Calculated properties

Compound  System  Functional  Remark  Quadrupole coupling C_Q of ⁷¹Ga [MHz]
amorphous-phase InGaZnO₄  Ga atom (bonded to 4 O; to 5 O without the defect; 2.24 Å from the defect) at an O vacancy (charge +2; the missing O was bonded to 3 In and 1 Ga; nearest metals In at 2.2 Å, Ga at 2.2 Å, In at 2.4 Å, In at 2.9 Å and Zn at 3.5 Å)  HSE06 on r2SCAN geometries  such values missed their lab check; a learned potential made the glass  7.5